Calculated properties

Q: What does B3LYP-D4/C-PCM give for the third intermediate in the aqueous cleavage of the Ge-O bond of Ge(OH)F2-OSiH3 (a cluster model of SiGe's oxide) by HF2⁻ (3 further explicit waters, etchant at 1 mol/L, associative path; at this point: adduct)?
A: The length of the Ge–O bond to the leaving group is 2.015 Å.

Q: What does B3LYP-D4/C-PCM give for intermediate no. 3 in the aqueous HF reaction that cleaves the Ge-O bond of Ge(OH)₃-OGe(OH)₃, a GeO₂ cluster model (1 further explicit water, etchant at 1 mol/L, associative path; at this point: adduct)?
A: The length of the Ge–O bond to the leaving group is 2.027 Å, the new Ge–F bond length is 1.832 Å and the angle between the newly formed bond and the leaving-group bond is 179 degrees.

Task: estimate the B3LYP-D4/C-PCM result for the second transition state in the aqueous cleavage of the Ge-O bond of Ge(OH)-OGeOH (a cluster model of GeO) by F⁻ (3 further explicit waters, etchant at 1 mol/L, associative path; at this point: 2 H transfers).
Answer: length of the Ge–O bond to the leaving group 1.879 Å and modulus of the imaginary frequency ωi 777 cm-1